First-principles data

According to PBE0, half-Heusler DyNiSb (remark: 4f levels left out) has a calculated minimum direct energy gap of 2.10 eV.